Simulation summary

We ran TASK on oxygen vacancy near the SiO2/Ge(001) interface (d = 2.8 Å from interface 2 into a-SiO2, local coordination 2 × Si) (remark: one site in one model; one charge is only metastable; the same calculation in HSE06 missed its lab check) and found that its Fermi energy relative to the Ge VBM at which charge states +1 and 0 are equally stable is -1.91 eV.
When an In_i center in Ti5Si3 (pentatitanium trisilicide) (P63/mcm) is calculated with PBEsol on r2SCAN geometries (remark: not checked against measurements; it pushes an atom of Si off its site), the dissolution energy of In, referenced to bulk In is 1.64 eV.
We ran DFT-LDA on w-Al0.67Sc0.33N:(Zn,O) with Zn substituting 8.33% of cations and O substituting 8.33% of anions (stress-free, single Al28Sc16Zn4N44O4 special quasirandom structure, collective polarization reversal through the hexagonal-BN-like intermediate) (remark: not checked against measurements) and found that its energy barrier to polarisation reversal, ΔEb is 57.8 meV per formula unit and its reaction energy of polarization switching, E_final − E_initial, without dopant rearrangement is 17.5 meV per formula unit.
When thermal ALD of NiSi on Ni/Si-terminated NiSi(010) (axes b < a < c) from NiCp(NO), then SiCl4, then H2 (doses: 10 Pa for 2 s then 100 Pa for 10 s then 100 Pa for 10 s, with 5 s purges) is calculated with a mean-field microkinetic model on optB88-vdW//rev-vdW-DF2 (worse than guessing on published processes) (remark: this model missed its lab check; growth from the precursor alone may be false; the model has no sink for the precursor's carbon, so any that stays limits growth; saturation is unsure, as dense layers rebuild the surface; no growth of NiSi, with solid Si3N4 favoured; that may be false, as this functional puts deposition too far uphill; not yet steady), the net Ni GPC at 200 °C is 0.021 atoms/nm² and the net Si GPC at 200 °C is 0.011 atoms/nm².
We ran PBEsol on HSE06 geometries on the Mg_Si–Mg_Si pair in 4H-carborundum (P63mc) (4H polytype, charge -1, spin 3/2, on the hexagonal site of Si and the quasi-cubic site of Si, about C1 symmetry, nucleus: Mg with 4 C at 2.05 to 2.17 Å, part of the defect, 2.07 Å from the atom with the most spin) and found that its site spin magnetisation (Voronoi-cell integration) is 0.080 electrons.
When MoCl4(ads) on the mixed Mo–Si termination of tetragonal MoSi2(110) is calculated with optB88-vdW//rev-vdW-DF2 (remark: the same calculation in rev-vdW-DF2 missed its lab check on binding energies), the harmonic Gibbs free energy of adsorption at 10 Pa and 200 °C is -3.51 eV, the harmonic Gibbs free energy of adsorption at 10 Pa and 300 °C is -3.22 eV and the harmonic Gibbs free energy of adsorption at 10 Pa and 400 °C is -2.92 eV.
When B on Al's site next to Ca on Al's site in wurtzite AlN (P63mc) (charge +1, C1 symmetry) is calculated with r2SCAN meta-GGA, the shortest B–N bond length at the defect is 1.445 Å and the total spin magnetic moment is 2 Bohr magnetons.
When the aqueous cleavage of the Si-O bond of Si(OSiH3)2F-OSiH3 (a cluster model of SiO2) by NH2OH (by its O) (3 further explicit waters, etchant at 1 mol/L, associative path) is calculated with r2SCAN-D4/SMD//B3LYP-D4 (remark: this method missed its lab check; in ωB97M-V/SMD it lies below a neighboring minimum, so is no barrier from that side), the G_rel of the 2nd TS (H transfer, 25 °C, reference: reactants at infinite separation) is 58.9 kJ/mol and the relative Gibbs energy of TS3 (Si-O scission, 25 °C, separated reactants = 0) is 71.1 kJ/mol.
When Si3Ge (space group P-4m2) in which N replaces 1.04% of the Si atoms (3.8×10²⁰ cm⁻³) (ordered alloy, periodic charge-neutral dopants, site bordering 4 Si, lattice of the undoped alloy from r2SCAN, site point group m, no spin-orbit coupling) is calculated with LAK on r2SCAN geometries (remark: not checked against measurements; another form is close in energy, and other methods may prefer it), the dopant scattering strength for electrons 0.21 eV from the band edge at scattering vector 0.57 Å⁻¹, as rms matrix element times cell volume is 130 eV Å³.
We ran PBE0-D3(BJ)/SMD//B3LYP-D4 on the aqueous cleavage of the Ti-N bond of TiF3-NH2 (a cluster model of the oxidised surface of a nitride of Ti) by HO2⁻ (keeping its O-O bond) (3 further explicit waters, etchant at 1 mol/L, a path on which the metal first binds the new group) (remark: this method missed its lab check; the metal has fewer neighbors than in many solids, so may react far more easily than its film; the metal may hold too few waters; ωB97M-V's barriers on metals are below measured ones) and found that its activation free energy at 25 °C (largest rise from the reactants or any earlier minimum) is 36.7 kJ/mol and its base-10 logarithm of the per-bond Eyring rate in s⁻¹ at 25 °C and an etchant concentration of 1 mol L⁻¹ is 6.4.
We ran HISS on Ir on Ga's site in zinc-blende GaAs (F-43m) (net spin 0 μB at charge +2 and 1 μB at charge +1) (remark: this method missed its lab check) and found that its (+2/+1) level relative to the valence band maximum is 0.12 eV and its (+2/+1) level's depth below the conduction band minimum is 1.60 eV.
We ran r2SCAN+rVV10//rev-vdW-DF2 on C2H6 adsorbed on the Al/Ru-terminated RuAl(110) surface (remark: the same calculation in rev-vdW-DF2 missed its lab check; the slab's lower magnetic state isn't used) and found that its chemisorption or physisorption energy (negative if bound) is -0.45 eV and its E_form using CH4 gas and H2 gas as references is 0.35 eV.